Computed values

| Compound | Symmetry | Method | Hole effective mass mh* harmonically averaged over directions [m0] |
|---|---|---|---|
| Tl2NaLaF6 | I4/m | DFT-r2SCAN | 2.330 |